formula, symmetry, case, theory, remark, isotropic HFCC of gold-197 [MHz], axial hyperfine constant b of the ¹⁹⁷Au nucleus (where A∥ = a + 2b) [MHz]
wurtzite aluminum nitride, P6_3mc, "substitutional Au on the Al site, charge +2, spin 1, about C3v symmetry, nucleus: Au with 4 N at 2.07 to 2.10 Å, part of the defect, 2.09 Å from the atom with the most spin", HSE06, "transition-metal guests' couplings missed their lab check; the orbital term is left out, and may be large", -99.6, -14.5